{"compound": "a-InGaZnO4 at a low density of 4.75 g/cm³", "system": "O atom (bonded to 1 In, 1 Ga and 2 Zn; 3.30 Å from the defect) at an O vacancy (charge 0; the missing O was bonded to 1 In, 2 Ga and 1 Zn; nearest metals Ga at 1.6 Å, In at 2.1 Å, Ga at 2.2 Å, Zn at 2.5 Å and Ga at 2.9 Å)", "method": "LAK on r2SCAN geometries", "remark": "such values missed their lab check; a learned potential made the glass", "¹⁷O C_Q [MHz]": 2.15}
{"compound": "amorphous InZnO_x (In/Zn = 5/1)", "system": "O atom (bonded to 4 In at 2.05 to 2.21 Å), melt-quench model no. 1, without defects", "method": "r2SCAN with semicore states", "remark": "such values missed their lab check; a learned potential made the glass", "¹⁷O C_Q [MHz]": -1.44}
{"compound": "amorphous In-Ga-Zn oxide (In:Ga:Zn = 1:3:2)", "system": "O atom (bonded to 1 In, 1 Ga and 1 Zn at 1.85 to 2.08 Å) (the higher in coupling of 2 such), defect-free, quenched sample 4", "method": "r2SCAN with semicore states", "remark": "such values missed their lab check; a learned potential made the glass", "¹⁷O C_Q [MHz]": 5.14}
{"compound": "amorphous In-Ga-Zn oxide (In:Ga:Zn = 4:2:3)", "system": "O atom (bonded to 2 In and 1 Ga; 2.88 Å from the defect) at an O vacancy holding two H (charge 0; as two H on metals; the missing O was bonded to 3 In; nearest metals In at 2.0 Å, In at 2.2 Å, In at 2.3 Å, Ga at 3.0 Å and Zn at 3.1 Å)", "method": "r²SCAN", "remark": "such values missed their lab check; a learned potential made the glass", "¹⁷O C_Q [MHz]": 4.53, "asymmetry parameter of the nuclear quadrupole interaction": 0.78}
{"compound": "amorphous oxide with a metal composition of In:Ga:Zn = 2:1:2", "system": "O atom (bonded to 4 In at 2.09 to 2.63 Å), melt-quench model no. 3, without defects", "method": "HSE06 on r2SCAN geometries", "remark": "such values missed their lab check; a learned potential made the glass", "¹⁷O C_Q [MHz]": -2.27}
{"compound": "amorphous In-Ga-Zn oxide (In:Ga:Zn = 3:1:2)", "system": "O atom (bonded to 3 In and 1 Zn at 2.07 to 2.25 Å), defect-free, quenched sample 5", "method": "HSE06 on r2SCAN geometries", "remark": "such values missed their lab check; a learned potential made the glass", "¹⁷O C_Q [MHz]": -1.94}
{"compound": "amorphous GaZnO_x (Ga/Zn = 2/1)", "system": "O atom (bonded to 2 Ga and 1 Zn; to 2 Ga and 2 Zn without the defect; 2.89 Å from the defect) at an O vacancy holding one H (charge -1; as H on metal; the missing O was bonded to 2 Ga and 1 Zn; nearest metals Ga at 1.3 Å, Ga at 2.0 Å, Zn at 2.1 Å, Ga at 3.1 Å and Ga at 3.3 Å)", "method": "r²SCAN", "remark": "such values missed their lab check; a learned potential made the glass; metals trap two of the electrons, and in HSE06 such forms are almost never as stable as charge +1; the sign means little, as η is near 1", "¹⁷O C_Q [MHz]": 4.35, "asymmetry parameter of the nuclear quadrupole interaction": 0.94}